DFT results

Task: estimate the PBEsol result for a substitutional cesium impurity at the barium site in Ba3GeO5 (P-43m) (1 out of 12) (remark: doubtful: the moment doesn't fit the electron count, so bands are partly filled on this k-mesh).
Answer: cell spin magnetic moment 0.602 μ_B and maximum local spin moment 0.367 μ_B

Task: estimate the TASK result for a substitutional nitrogen impurity at the oxygen site (5-fold site) in Rb2Sb2Al2O7 (P-3m1) (1 out of 14).
Answer: cell spin magnetic moment 1.003 μ_B and maximum local spin moment 0.635 μ_B

Q: What does PBEsol give for a substitutional arsenic impurity at the sulfur site (site 1 of 2) in Cu2BaGeS4 (P3_121) (1 out of 36) (remark: doubtful)?
A: The cell spin magnetic moment is 0.500 μ_B and the maximum local spin moment is 0.113 μ_B.

Q: What does PBEsol give for neutral interstitial hydrogen in YSeF (Pnma) (periodic cell with 24 atoms) (remark: doubtful: the moment doesn't fit the electron count, so bands are partly filled on this k-mesh)?
A: The cell spin magnetic moment is 0.556 μ_B and the maximum local spin moment is 0.159 μ_B.